First-principles data

r2SCAN run on orthorhombic Zn2NBr (Pna21) finished: strongest infrared line = 719 cm-1, strongest infrared line's intensity = 382 km/mol, total infrared intensity = 1435 km/mol, highest polar longitudinal frequency = 756 cm-1
r2SCAN run on monoclinic MgCdS2 (Cm) finished: highest phonon frequency = 394 cm-1, highest longitudinal phonon frequency at gamma = 394 cm-1, mean phonon frequency = 211 cm-1, Debye temperature of the mean phonon frequency = 404 K, widest phonon gap = 26 cm-1, zero point energy = 39.2 meV/atom
r2SCAN run on Y5Si3 (P63/mcm) finished: resistivity rise at 300 K = 0.36 % per K, resistivity at 77 K = 23 μΩ cm, resistivity of 8nm wire along best of three axes at 300 K = 170 μΩ cm, current weighted mean free path at 300 K = 3.6 nm, Drude lifetime at 300 K = 13 fs, electronic thermal conductivity by Wiedemann Franz at 300 K = 5.5 W/(m K)
r²SCAN with spin–orbit coupling run on triclinic Ag4Hg3Sn2Se9 (P1), n-type carriers (remark: The undoped crystal's own electrons and holes change the coefficient by 10 μV/K or more up to 10¹⁸ per cm³ at 900 K, and the second set's often at heavier doping and lower temperature too. Those values hang on the gap, and on giving electrons and holes the same relaxation time. r2SCAN usually makes a gap too narrow. HSE06 gives these bands a gap of 0.95 eV) finished: highest power factor over relaxation time (300 K) = 1.5 ×10¹⁰ W/(m K² s), highest power factor over relaxation time (600 K) = 4.0 ×10¹⁰ W/(m K² s), highest power factor over relaxation time (900 K) = 7.3 ×10¹⁰ W/(m K² s)
HSE06 with spin–orbit coupling run on tetragonal MgHfNi2Bi2 (I-42d), p-type transport finished: highest power factor over relaxation time (with a coefficient of at least 100 microvolt per K, 300 K) = 2.6 ×10¹⁰ W/(m K² s), highest power factor over relaxation time (with a coefficient of at least 100 microvolt per K, 600 K) = 12 ×10¹⁰ W/(m K² s), highest power factor over relaxation time (with a coefficient of at least 100 microvolt per K, 900 K) = 30 ×10¹⁰ W/(m K² s)
r²SCAN with spin–orbit coupling run on tetragonal Ruddlesden-Popper Sr3Hf2O7 (I4/mmm), n-type carriers finished: highest power factor over relaxation time (300 K) = 5.5 ×10¹⁰ W/(m K² s), highest power factor over relaxation time (600 K) = 12 ×10¹⁰ W/(m K² s), highest power factor over relaxation time (900 K) = 25 ×10¹⁰ W/(m K² s)
r2SCAN run on orthorhombic CuCrHfS4 (Imma), at 600 kelvin finished: cubic forces at classical thermal displacements percent of harmonic = 26, four phonon percent of heat carrying phonons scattering = 14, tunnelling percent of conductivity = 7
r2SCAN run on orthorhombic (H3O)LiSO4 (Pna21) finished: largest clamped film e31f = 0.18 C/m², largest harvesting figure = 0.61 GPa
r²SCAN+rVV10 run on In2TeS2 (I41md) finished: formation energy = -0.6 eV per atom
r2SCAN run on monoclinic Al4SiO8 (C2/m), at 600 kelvin finished: frequency below which heat is carried (50%) = 154 cm-1, frequency below which heat is carried (90%) = 379 cm-1
r²SCAN with spin–orbit coupling run on ScOF (P21/c), holes finished: Seebeck coefficient at 900 K (doping 1e+18 per cm³) = 859 μV/K, Seebeck coefficient at 900 K (doping 1e+19 per cm³) = 661 μV/K, Seebeck coefficient at 900 K (doping 1e+20 per cm³) = 462 μV/K, Seebeck coefficient at 900 K (doping 1e+21 per cm³) = 263 μV/K
r2SCAN run on α-calcium pentafluoroaluminate, at 300 kelvin finished: frequency below which heat is carried (50%) = 85 cm-1, frequency below which heat is carried (90%) = 376 cm-1
r²SCAN+rVV10 run on Ba2Mg2P3 (C2/m) finished: formation energy = -1.2 eV per atom
r2SCAN run on Sr4MgRe2O12 (R-3m) finished: nearest neighbours (Re–O) = 1.83 Å, nearest neighbours (Mg–O) = 2.04 Å, nearest neighbours (Sr–O) = 2.66 Å
r²SCAN+U run on NiSnF4 (P-1), at 300 K finished: cubic forces at classical thermal displacements percent of harmonic = 20, four phonon percent of heat carrying phonons scattering = 23, tunnelling percent of conductivity = 36
r²SCAN with spin–orbit coupling run on monoclinic Ba2SiSe3S (P21/m), p-type transport finished: highest power factor over relaxation time (300 K) = 16 ×10¹⁰ W/(m K² s), highest power factor over relaxation time (600 K) = 30 ×10¹⁰ W/(m K² s), highest power factor over relaxation time (900 K) = 38 ×10¹⁰ W/(m K² s)
r²SCAN with spin–orbit coupling run on tetragonal BaCu2O2 (I41/amd) finished: undoped conductivity over relaxation time (900 K) = 0.00059 ×10¹⁸ per Ω m s
r2SCAN run on Mg3N2 (Ia-3) finished: band edge's slope at 300 K (conduction edge at a fixed lattice) = -0.15 meV/K, band edge's zero point shift (conduction edge at a fixed lattice) = -89 meV, band edge's shift at 300 K (conduction edge at a fixed lattice) = -110 meV
r2SCAN run on tetragonal LaYCu2O2Te2 (P4mm) finished: static dielectric constant = 19
r2SCAN run on monoclinic Zn2Ge2AsP3 (C2) finished: highest phonon frequency = 393 cm-1, highest longitudinal phonon frequency at gamma = 393 cm-1, mean phonon frequency = 228 cm-1, Debye temperature of the mean phonon frequency = 437 K, widest phonon gap = 31 cm-1, zero point energy = 42.3 meV/atom
r2SCAN run on monoclinic LuTa3O9 (P21/m) finished: nearest neighbours (Ta–O) = 1.84 Å, nearest neighbours (Lu–O) = 2.26 Å
r2SCAN run on T2-phase Ta5GeB2 (remark: without LO-TO splitting) finished: highest zone-center phonon frequency = 595 cm⁻¹
r²SCAN with spin–orbit coupling run on cubic Ir3Ge7 (Im-3m) (remark: The undoped crystal's own electrons and holes change the coefficient by 10 μV/K or more up to 10²¹ per cm³ at 300 K, up to 10²¹ at 600 K and up to 10²¹ at 900 K, and the second set's often at heavier doping and lower temperature too. Those values hang on the overlap, and on giving electrons and holes the same relaxation time. HSE06 gives these bands no gap) finished: undoped Seebeck coefficient with scattering by density of states (300 K) = -16 μV/K, undoped Seebeck coefficient with scattering by density of states (600 K) = -16 μV/K, undoped Seebeck coefficient with scattering by density of states (900 K) = -9 μV/K
r²SCAN+rVV10 run on tetragonal NdTeCl (P4/nmm), at 600 kelvin finished: frequency below which heat is carried (50%) = 68 cm-1, frequency below which heat is carried (90%) = 194 cm-1